compound; space group; functional; Debye temperature ΘD from the average sound velocity [K]
YMg2; I4/mmm; PBEsol; 319.7
beta-lutetium pyrosilicate; -; PET-OMAD-S (machine-learned potential); 445.5
KCsS; P4_2/mmc; GAM; 127.2
Li2AlInSe4; I-4; HISS; 245.4
CuPdP; F-43m; PBEsol; 333.9
BiScRa2O6; Fm-3m; r2SCAN; 418.4
Mg4SrS2O3; Cm; MACE-MPA-0 (machine-learned potential); 336.0
In2ScYN4; R-3m; PBEsol; 533.1